Calculated properties

[hybrid DFT (HSE06)] FrScPo2 in P6_3/mmc, no. 194: computed band gap Eg = 1.34 eV